Calculated properties

hcp metallic lithium (P63/mmc) (applied [11-20]–[1-100] shear of +1.8%) was studied in RPBE, where its lowest optical-branch frequency at the BZ center (negative for an imaginary mode) equals 123.2 cm^-1.